HSEsol gives Na3AuSe2 (R-3c) a net magnetic moment of 0.00 μB/atom.
r2SCANh gives Cu1 Li5 O3 (Imm2, No. 44) a calculated band gap of 2.95 eV.
r²SCAN gives N4 U2 V1 (I4/mmm, No. 139) a density of 11.20 g/cm³, an energy above competing phases of 131 meV/atom, a cohesive energy of 6.41 eV/atom and a states at Fermi level of 0.69 per eV per atom.
r2SCAN+rVV10 predicts that Ir1 O4 V1 (I41md, No. 109) has a formation energy of -1.81 eV/atom.